Computed values

Ga7AsSe20 (Cm), (0 1 0) surface plane
functional: r2SCAN+rVV10
remark: perhaps lowered by a distortion
γ_surf: 0.5 J m⁻²

Hf4SiC2 (Cmcm), (0 2 3) surface plane
functional: r2SCAN+rVV10
γ_surf: 2.5 J m⁻²